{"formula": "titanium monoaluminide", "sg": "P4/mmm", "case": "L1₀, (110)[1-10] shear, other stresses relaxed", "xc": "RPBE", "remark": "the same calculation in r2SCAN missed its lab check", "theoretical shear strength at the first true-stress peak [GPa]": 6.70}
{"formula": "indium(III) arsenide", "sg": "F-43m", "case": "sheared along [-1-12] on (111), cell otherwise free to relax", "xc": "DFT (r2SCAN)", "remark": "this method missed its lab check", "theoretical shear strength at the first true-stress peak [GPa]": 6.96, "ratio of ideal shear strength to shear modulus": 0.307}